DFT results

HISS gives the (010) surface plane of zinc metatitanate (ZnTiO$_3$) (space group #36) (13.7 Å slab) a calculated direct band gap of 4.758 eV. In the lab, bulk ZnTiO3 (R-3) shows a band gap of 3.1 eV.
sX-LDA predicts that a (001) film of titanium(IV) selenide (TiSe$_2$) (~8 Å thick) has a calculated direct band gap of 0.210 eV.
PBEsol gives the (010) surface plane of ScLuY$_2$O$_6$ (space group #14) (10.9 Å slab) a calculated direct band gap of 3.379 eV.
HSE06 predicts that the (100) surface plane of Zn$_2$CdMg$_2$Te$_5$ (space group #119) (4.4 Å slab) has a calculated direct band gap of 3.016 eV.